hydroxylated monoclinic HfO2(-111), with 2.3 terminal OH and 2.3 bridging OH per nm², surface Hf atom (bonded to 6 O, and to N of the adsorbate; 1.9 Å below the adsorbate-free surface's top heavy atom) beside intact adsorbed aniline, coverage 0.76 per nm² by r2SCAN ΔSCF on r2SCAN+rVV10 geometries (remark: its lab check passed, but had no case like this; less sure for a transition metal in a compound) -> hafnium 4f7/2 core-electron binding energy shift (ΔCEBE) from the same level in the substrate -0.29 eV, initial-state contribution to the Hf 4f7/2 core-level shift relative to the substrate peak -0.32 eV, final-state term of ΔE_B(Hf 4f7/2) relative to the substrate peak 0.03 eV
SiO₂(101) (α-cristobalite, single SiOH: 4.9 nm⁻²), Hf atom (in C7H12HfNO2; bonded to 2 O, N and 5 C, and to O of the surface) of the adsorbed product of the step O-Hf(C5H5)(NMe2)2* + H2O2 → O-Hf(C5H5)(NMe2)(OOH)* + HNMe2 (earlier: HfCp(NMe2)3 binds at O-H and loses NMe2 as HNMe2), adsorption density 0.61 nm⁻² by HSE06 ΔSCF on r2SCAN+rVV10 geometries (remark: not checked against measurements; the product may have lower forms; less sure for a transition metal in a compound) -> Hf 4f7/2 core-level shift relative to Hf bonded to 3 N and 5 C in gas-phase HfCp(NMe2)3 1.00 eV